## MgNiO2 (I41/amd)
r2SCAN+U and HSE06 results
electronic permittivity: 3.98
ionic permittivity: 6.31
refractive index: 1.99
birefringence: 0.081
reflectance below the gap: 0.110
electronic polarisability: 4.37 Å³ per formula unit

## strontium metatantalate (SrTa2O6) (C2/m, monoclinic)
HSE06 results
electronic permittivity: 3.45
refractive index: 1.86
birefringence: 0.162
reflectance below the gap: 0.090
electronic polarisability: 14.2 Å³ per formula unit

## Mg3 Ni3 O8 Pd1 (R-3m, rhombohedral)
r2SCAN+U and HSE06 results
electronic permittivity: 4.18
ionic permittivity: 5.23
refractive index: 2.04
birefringence: 0.129
reflectance below the gap: 0.118
electronic polarisability: 18.3 Å³ per formula unit

## SrCrSeO6 (C2)
HSE06 results
electronic permittivity: 3.87
refractive index: 1.97
birefringence: 0.375
reflectance below the gap: 0.106
electronic polarisability: 13.3 Å³ per formula unit

## Sb(SeO3)F (P21/m)
r2SCAN and r2SCAN+rVV10 results
remark: has imaginary modes
electronic permittivity: 3.65
refractive index: 1.91
birefringence: 0.341
reflectance below the gap: 0.098
electronic polarisability: 10.9 Å³ per formula unit
highest polar longitudinal frequency: 860 cm-1

## manganese(II) orthophosphate (Mn3(PO4)2) (P2_1/c, monoclinic)
HSE06 results
electronic permittivity: 2.91
refractive index: 1.71
birefringence: 0.021
reflectance below the gap: 0.068
electronic polarisability: 14.6 Å³ per formula unit

## tellurium(VI) oxide (TeO3) (Pnna, orthorhombic)
HSE06 results
electronic permittivity: 3.63
refractive index: 1.90
birefringence: 0.156
reflectance below the gap: 0.097
electronic polarisability: 5.77 Å³ per formula unit

## Ca1 Fe1 O6 Te1 (P312, trigonal)
r2SCAN+U and PBEsol+U results
electronic permittivity: 6.12
ionic permittivity: 7.70
refractive index: 2.47
birefringence: 0.771
reflectance below the gap: 0.180
electronic polarisability: 17.2 Å³ per formula unit

## Ga1 La1 Se2 (Cm, monoclinic)
HSE06 results
electronic permittivity: 11.2
refractive index: 3.34
birefringence: 0.321
reflectance below the gap: 0.291
electronic polarisability: 18.2 Å³ per formula unit

## Mo1 Se4 Te2 W2 (P-6m2, hexagonal)
HSE06 results
electronic permittivity: 12.2
refractive index: 3.49
birefringence: 1.519
reflectance below the gap: 0.308
electronic polarisability: 38.8 Å³ per formula unit

## Al1 Ba2 Cu2 F12 (P-1, triclinic)
HSE06 results
electronic permittivity: 4.07
refractive index: 2.02
birefringence: 1.093
reflectance below the gap: 0.114
electronic polarisability: 26.5 Å³ per formula unit

## K3ErV2O8 (P-3m1)
HSE06 results
electronic permittivity: 3.04
refractive index: 1.74
birefringence: 0.000
reflectance below the gap: 0.073
electronic polarisability: 21.8 Å³ per formula unit